Formula  Symmetry  Functional  Remark  Hole effective mass m_h* harmonically averaged over directions [m0]  Maximum phonon frequency at Γ (simulation cell) [cm⁻¹]
SnZrICl5  No. 1  HSE06 hybrid DFT  doubtful: this method may have relaxed the cell to another structure than the given one  1.545  352.0